DFT results

amorphous SiO2 surface at a coverage of 4.1 OH per nm², O atom (in C3H9OSi; bonded to C and Si; accepting an H bond from O) of the adsorbed product of the step O-H* + SiMe3(OMe) → O-SiMe2(OMe)* + CH4, 0.69 nm⁻² coverage
functional: PBEsol ΔSCF on r2SCAN+rVV10 geometries
remark: not checked against measurements; one small patch, and a learned potential made the glass; the surface is metastable, as it has a lower form; the product may have lower forms
core-level O 1s binding-energy shift (relative to O bonded to C and Si in gaseous SiMe3(OMe)): 0.65 eV

amorphous indium gallium zinc oxide with an atomic ratio of In:Ga:Zn = 1:4:1, O atom (neighbours Ga at 1.82 Å (which has 4 O), Ga at 1.88 Å (4 O), Zn at 1.99 Å (4 O); H at 2.27 Å; 2.27 Å from the defect) at interstitial H (charge -1; as H on metal; nearest metals Ga at 1.6 Å, Ga at 1.7 Å, Ga at 2.9 Å, Ga at 3.1 Å and Ga at 3.2 Å)
functional: HSE06 ΔSCF on r2SCAN geometries
remark: not checked against measurements; a learned potential made the glass; usually not the lowest form at this charge; without the cell's charged background, about 0.2 eV higher per unit of positive charge
oxygen 1s core-level binding energy minus its mean value in the film without defects: -0.68 eV

In-Zn-O in the amorphous phase (In:Zn at. ratio 2:1), O atom (neighbours Zn at 2.05 Å (which has 4 O), In at 2.06 Å (4 O), In at 2.16 Å (6 O), In at 2.24 Å (5 O)), melt-quench model no. 1, without defects
functional: HSE06 ΔSCF on r2SCAN geometries
remark: not checked against measurements; a learned potential made the glass
oxygen 1s core-level binding energy minus its mean value in the film without defects: 0.34 eV

rock salt MgO, B_Mg-H_i, charge +2, atom: O with 1 H at 0.98 Å and 5 Mg at 2.14 to 2.19 Å, 1.0 Å from the defect
functional: HSE06 ΔSCF on r2SCAN geometries
remark: such values missed their lab check
O 1s BE shift vs. pristine crystal: 3.21 eV